When a phosphorus substitutional (P_Au) in cubic Au [Fm-3m] is calculated with PBEsol + defect scattering theory, the residual resistivity in the dilute limit is 9.57 μΩ cm per at.%.
When SiH3F on (131)-oriented C54 TiSi2 with a mixed Si/Ti terminating layer (crystal axes chosen so that a < b < c) is calculated with detailed balance with unit sticking on rev-vdW-DF2 (remark: this method missed its lab check on binding energies), the log10 of the desorption rate constant in s⁻¹ (200 °C) is 3.1, the log10 of the desorption rate constant in s⁻¹ (300 °C) is 5.4 and the log10 of the desorption rate constant in s⁻¹ (400 °C) is 7.0.
When an In atom (neighbours O at 2.09, 2.11, 2.12, 2.13 and 2.15 Å; nearest metal Ga at 2.93 Å; 2.5 Å from the defect) at an O vacancy (charge +1; the missing O was bonded to 1 In, 1 Ga and 2 Zn; nearest metals Ga at 1.9 Å, Zn at 2.0 Å, In at 2.5 Å, Zn at 2.6 Å and Zn at 3.3 Å) in amorphous form of InGaZnO4 is calculated with LAK on r2SCAN geometries (remark: not checked against measurements; a learned potential made the glass; it may ionize in a larger cell; the isotropic part lacks core polarization; this form is never the stable one in HSE06), the isotropic ¹¹⁵In hyperfine coupling is 163 MHz, the principal ¹¹⁵In hyperfine value (smallest in size) is 156 MHz, the principal ¹¹⁵In hyperfine value (middle in size) is 157 MHz and the principal ¹¹⁵In hyperfine value (largest in size) is 175 MHz.
We ran RPBE//rev-vdW-DF2 on the reaction IrCl(CO)3* + Al* → Ir(CO)3* + AlCl* on Al/Ir-terminated IrAl(110) (remark: this method puts whole depositions too far uphill) and found that its reaction energy (each species adsorbed separately) is -2.17 eV.
When (tert-butyl)(dimethylamino)dimethylsilane adsorbed on bare Cu(111) (0.88 nm² cell) is calculated with r2SCAN+rVV10, the change in the cell's dipole moment on adsorption (positive if its positive end points outward) is 0.47 e Å, the change in work function on adsorption is -0.95 eV, the zero-point correction to the adsorption energy is -0.05 eV and the harmonic entropy of adsorption (250 °C, 1 bar) is -179 J/(mol K).
We ran r2SCAN+rVV10 on the etch step (*Ge)(*GeH)2GeH + HF(g) + H2O(g) → (*Ge)(*GeH)GeHF + *GeH2 + H2O(g) (HF breaking the Ge-Ge chain bond, with H2O as the proton's relay) on Ge(110) with a single hydrogen atom chemisorbed on each first-layer germanium atom (1.36 nm² supercell) (remark: its k-points omit Γ, so the gap may be too wide) and found that its calculated gap of the thin slab with its surface states (before the step) is 2.13 eV, its calculated gap of the thin slab with its surface states (at the transition state) is 1.74 eV and its calculated gap of the thin slab with its surface states (after the step, with any gaseous product gone) is 2.09 eV.
When gaseous OsOCl (name: chlorooxoosmium) is calculated with PBE0-D3(BJ)//ωB97X-D3(BJ), the electronic energy of the quartet relative to the doublet is 0.27 eV.
We ran r²SCAN on an O atom (bonded to 3 In and 1 Zn; 3.03 Å from the defect) at interstitial H (charge +1; as a hydroxyl; nearest metals Zn at 2.4 Å, In at 2.5 Å, Zn at 2.6 Å, In at 2.7 Å and Zn at 2.7 Å) in amorphous In-Zn-O with In:Zn = 1:1 (remark: such values missed their lab check; a learned potential made the glass; includes a lasting rearrangement of the glass; the sign means little, as η is near 1) and found that its quadrupole coupling C_Q of ¹⁷O is 2.91 MHz and its field-gradient asymmetry η is 0.98.
We ran ωB97M-V/C-PCM//B3LYP-D4 with no outer waters and a literature proton hydration energy on [Ru(C3H4N2)(H2O)5]³⁺(aq) ⇌ [Ru(C3H4N2)(OH)(H2O)4]²⁺(aq) + H⁺(aq) (ligand, in any protonation state: imidazole) (remark: the same calculation in ωB97M-V/SMD missed its lab check) and found that its pKa at 25 °C is -12.5.
When the reaction O-H* + Hf(MeCp)2Me(OMe) → O-Hf(MeCp)2Me* + MeOH (Hf(MeCp)2Me(OMe) = methoxo(methyl)bis(methylcyclopentadienyl)hafnium) at a full inhibitor layer of bis(dimethylamino)dimethylsilane (bound by SiMe2(NMe2)2 + H* → SiC4H12N* + C2H7N; 1.7 per nm²), less one molecule per cell, on a-HfO2 with a surface OH coverage of 6.7 per nm² (10 Pa gas pressure, 1.19 nm² cell) is calculated with transition-state theory on r2SCAN+rVV10 (remark: not checked against measurements; a spectator ligand has slipped on or left its metal; one patch of a glass that a learned potential made; with estimated vibrations), the log10 of the net rate per site in s⁻¹, ignoring competing reactions (150 °C) is -2.5, the log10 of the net rate per site in s⁻¹, ignoring competing reactions (250 °C) is -2.4 and the log10 of the net rate per site in s⁻¹, ignoring competing reactions (350 °C) is -2.8.
When the reaction H2* + O* → OH* + H* on Ru(0001) precovered with 7.9 O per nm² (1.02 nm² surface supercell) is calculated with harmonic transition-state theory on RPBE//rev-vdW-DF2, the log10 of the forward rate constant in s⁻¹ (200 °C, per site at unit coverages) is 5.2, the log10 of the forward rate constant in s⁻¹ (300 °C, per site at unit coverages) is 6.5, the log10 of the forward rate constant in s⁻¹ (400 °C, per site at unit coverages) is 7.4 and the log10 of the backward rate constant in s⁻¹ (300 °C, per site at unit coverages) is 5.3.
We ran ωB97M-V//ωB97X-D3(BJ) on the gas-phase dissociative ionization e⁻ + Ti(vinyl)4 → Ti(vinyl)3 + C2H3⁺ + 2 e⁻ (remark: not checked against measurements) and found that its thermochemical threshold energy at 0 K is 10.96 eV.
We ran a mean-field microkinetic model on RPBE//rev-vdW-DF2 (worse than guessing on published processes) on the thermal ALD cycle CoCl2 → purge → Si3H8 → purge for CoSi on the Co/Si-terminated (100) surface of CoSi (doses: 10 Pa for 2 s then 100 Pa for 10 s, with 5 s purges) (remark: this model missed its lab check; growth from the precursor alone may be false; some by-products' volatility is assumed; self-limited growth, off the film's composition; the amount may depend on the film's assumed reach) and found that its net Co growth per cycle (100 °C) is 12 atoms/nm², its net Si growth per cycle (100 °C) is 24 atoms/nm², its net Co growth per cycle (200 °C) is 19 atoms/nm², its net Si growth per cycle (200 °C) is 37 atoms/nm², its net Co growth per cycle (300 °C) is 25 atoms/nm² and its net Si growth per cycle (300 °C) is 51 atoms/nm².
We ran HSE on Sb on Mg's site in MgO [Fm-3m] and found that its highest stable charge is 3 e and its lowest stable charge is -1 e.
When Mo((CH3)3CN)2(N(CH3)2)2 adsorbed on Mo(321) is calculated with rev-vdW-DF2 (remark: this method missed its lab check on binding energies; some starts fell apart, so it may be short-lived), the harmonic free energy of adsorption at 10 Pa (200 °C) is -2.81 eV, the harmonic free energy of adsorption at 10 Pa (300 °C) is -2.42 eV and the harmonic free energy of adsorption at 10 Pa (400 °C) is -2.04 eV.
We ran TASK on an O vacancy near the interface of SiO2 on 4H-SiC(11-20) (1.7 Å into the amorphous SiO2 from interface 2, at a site bonded to 2 Si) (remark: one site in one model; the defect moves or rebonds away from this site; the same calculation in HSE06 missed its lab check) and found that its effective correlation energy U (charge +1) is -0.16 eV and its effective correlation energy U (charge 0) is 2.56 eV.